{"formula": "triclinic Cu2InAlTeSe3", "sg": "P1, No. 1", "xc": "WC", "remark": "doubtful: the gap is so narrow that the bands may be inverted", "hole effective mass mh* harmonically averaged over directions [m_0]": 0.132}
{"formula": "orthorhombic HgZn2SeTe2", "sg": "Imm2, No. 44", "xc": "PBEsol", "volume per atom [A^3/atom]": 28.1}
{"formula": "Cd3Hg3Se5Te", "sg": "P3m1", "case": "-0.5% biaxial strain in the (10-10) plane", "xc": "PBEsol", "lowest zone-center optical phonon frequency (negative if imaginary) [cm-1]": 15.30}
{"formula": "ZrAg2In", "sg": "P2/m", "xc": "r2SCAN", "remark": "doubtful; without LO-TO splitting", "maximum zone-center phonon frequency (no LO-TO splitting) [cm-1]": 173}